Calculated properties

Crystal  Case  Method  Remark  Si 2p3/2 core-level binding energy (CLBE, from the surface's pre-adsorption vacuum level, aligned to one measured peak) [eV]  Si 2p3/2 CLS relative to the substrate component [eV]  Si 2p3/2 CLS in the initial-state approximation, relative to the substrate peak [eV]  Si 2p3/2 core-level shift from the substrate line (final-state part only) [eV]
pristine p(2×2)-reconstructed Si(100) with buckled dimers  surface Si atom (bonded to 3 Si, and to C of the adsorbate; 0.3 Å below the adsorbate-free surface's top heavy atom) beside intact adsorbed acetylacetone (enol), surface coverage 0.85 nm⁻²  r2SCAN ΔSCF on r2SCAN+rVV10 geometries  at best metastable, as a reacted form is lower  104.25  0.01  -0.15  0.16